First-principles data

| compound | space group | case | theory | remark | result |
|---|---|---|---|---|---|
| β-Si3N4(0001) with 6.0 OH and 6.0 NH per nm² | - | band of the symmetric Hf-Cl stretch of Cl bonded to Hf (one mode per cell) at the reacting site after the step O-H* + HfCl4 → O-HfCl3* + HCl, 1.5 nm² cell | r2SCAN+rVV10 | such values missed their lab check in r2SCAN+rVV10; the product may have lower forms; less sure, as it couples to atoms that were held | wave number (harmonic) 373 cm^-1 |
| hydroxylated monoclinic ZrO2(001), with 7.5 bridging OH per nm² | - | band of the bend of OH bonded to two Zr (the 2nd highest in wavenumber of 4 such; one mode per cell) at the reacting site before the step O-H* + SiMe3(NMe2) → O-SiMe3* + HNMe2, 1.1 nm² cell | rev-vdW-DF2 | such values missed their lab check in r2SCAN+rVV10 | wave number (harmonic) 672 cm^-1 |
| cubic GaAs | - | Si at the Ga position next to antisite As on the Ga sublattice, charge +1, Cs symmetry, local vibrational mode: the highest of 3, mainly a stretch of As-Si | r2SCAN | the cell may be too small | wave number within the harmonic approximation 384 cm^-1; ω_harm (64-site cell, 1 k-point) 395 cm^-1; harmonic frequency with the defect's ²⁸Si replaced by ³⁰Si 373 cm^-1 |
| amorphous HfO2 with 6.7 OH per nm² | - | band of the bend of OH bonded to two Hf (mixed with the rock of CH3 bonded to Si; the lower in wavenumber of 2 such; 2 modes per cell) at the reacting site after the step O-H* + SiMe3(NMe2) → O-SiMe3* + HNMe2, 1.2 nm² cell | rev-vdW-DF2 | such values missed their lab check in r2SCAN+rVV10; one small patch, and a learned potential made the glass; the product may have lower forms | harmonic freq. (intensity-weighted avg.) 770 cm^-1 |
| hydroxylated α-Al2O3(0001) (15.3 bridging OH/nm²) | - | band of the O-H stretch of hydrogen-bonded OH bonded to two Al and Ru (the higher in wavenumber of 2 such; one mode per cell) at the reacting site after the step O-H* + RuCp2 → O-Ru(C5H5)* + CpH, 1.4 nm² per periodic cell | rev-vdW-DF2 | such values missed their lab check in r2SCAN+rVV10; the product may have lower forms | wave number (harmonic) 3481 cm^-1 |
| amorphous InGaZnO4 with 6.9 OH/nm² | - | band of the Hf-O stretch of OH bonded to Hf and In (one mode per cell) at the reacting site before the step O-HfCl3* + H2O → O-HfCl2(OH)* + HCl (earlier: HfCl4 binds at O-H and loses Cl as HCl), 1.2 nm² per periodic cell | r2SCAN+rVV10 | such values missed their lab check in r2SCAN+rVV10; one small patch, and a learned potential made the glass; other bonds also changed, which the equation doesn't show | wave number (harmonic) 600 cm^-1; harmonic freq. (deuterated, H → D) 586 cm^-1 |
| wurtzite GaN | P63mc | interstitial F next to Be at the Ga position, charge 0, C1 symmetry, local vibrational mode: the 2nd highest of 5 | r2SCAN | may lie within the host's longitudinal optical band | wave number within the harmonic approximation 763 cm^-1 |
| clean (110) surface of molybdenum | - | band of the rock of CH3 bonded to C (mixed with the bend of CH bonded to two C and N; C-C stretch of CH3 bonded to C; the 2nd highest in wavenumber of 8 such; 4 modes per cell) at the reacting site after the step SiH3(NiPr2) → SiH3* + NiPr2*, 1.1 nm² per periodic cell | PBEsol | such values missed their lab check in r2SCAN+rVV10; the product may have lower forms | harmonic freq. (intensity-weighted avg.) 1072 cm^-1 |
| α-cristobalite SiO2(101) with 4.9 single silanols per nm² | - | band of the bend of OH bonded to Ga and Si (one mode per cell) at the reacting site after the step O-SiMe3* + GaMe3 → O-GaMe2* + SiMe4 (earlier: SiMe3(NMe2) binds at O-H and loses NMe2 as HNMe2), 1.6 nm² cell | r2SCAN+rVV10 | such values missed their lab check in r2SCAN+rVV10; the product may have lower forms | wave number (harmonic) 1087 cm^-1; harmonic freq. (deuterated, H → D) 814 cm^-1 |
| Ir(111), with a quarter layer of O in fcc hollows (2×2) | - | band of the scissor of CH2 bonded to two C (the higher in wavenumber of 2 such; one mode per cell) at the reacting site after the step Ru(EtCp)2 → C14H17Ru* + H* (Ru(EtCp)2 dissociates at a C-H bond of an ethyl's CH3), 1.0 nm² cell | r2SCAN+rVV10 | such values missed their lab check in r2SCAN+rVV10; the product may have lower forms | wave number (harmonic) 1431 cm^-1 |
| clean (110) surface of tungsten | - | band of the Hf-Cl stretch of Cl bonded to Hf and W (one mode per cell) at the reacting site after the step HfCl4 → HfCl3* + Cl*, 1.1 nm² per periodic cell | rev-vdW-DF2 | such values missed their lab check in r2SCAN+rVV10; the product may have lower forms | wave number (harmonic) 293 cm^-1 |
| AlN(10-10) with 1 ML OH atop surface Al and 1 ML H atop surface N (one per site) | - | band of the umbrella of CH3 bonded to N (6 modes per cell) at the reacting site after the step O-H* + Hf(NMe2)4 → O-Hf(NMe2)3* + HNMe2, 0.9 nm² per periodic cell | r2SCAN+rVV10 | noisy force constants; the product may have lower forms | harmonic freq. (intensity-weighted avg.) 1438 cm^-1; harmonic freq. (deuterated, H → D) 1093 cm^-1 |